DFT results

- aqueous [Co(H2O)6]²⁺, octahedral, quartet: ωB97M-V/SMD//B3LYP-D4 with no outer waters Wiberg bond order from Co to water 0.16